Computed values

We ran HSE06 ΔSCF on r²SCAN+rVV10 geometries on a B atom (in BCl2; bonded to 2 Cl, and to O of the surface) of reacted BCl3 (split into BCl2 (on O) and Cl (on Si)) on surface of dried amorphous SiO$_2$, with exposed Si atoms under strain and 1.4 free OH per square nanometre (coverage 0.69 per nm²) (remark: its lab check passed, but had no case like this; one small patch, and a learned potential made the glass; the surface is metastable, as it has a lower form; other products may be lower) and found that its B 1s XPS peak position on a binding-energy scale zeroed at the adsorbate-free surface's vacuum level and calibrated with one measured line is 199.24 eV.